Simulation summary

compound  symmetry  functional  result
Sc3SbTe3  I4132  r²SCAN+rVV10  Sb quadrupolar coupling constant CQ (absolute value) 3.60 MHz; highest Sb NQR frequency 1.08 MHz; tellurium electric field gradient (Vzz) 4.21 ×10²¹ V/m²; Te quadrupolar asymmetry parameter ηQ 0.16
Ba3La3ScTe8  R-3m  r²SCAN+rVV10  DOS at the Fermi level 0.39 per eV per atom